## tantalum arsenide in F-43m
SCAN results
remark: doubtful: it includes the strain energy of another functional's geometry
energy difference ΔE with respect to the I41md phase: 1101 meV atom⁻¹

## NbP in P63/mmc, started as wurtzite
DFT-r2SCAN results
remark: doubtful: it includes the strain energy of another functional's geometry
energy difference ΔE with respect to the I41md phase: 428.8 meV atom⁻¹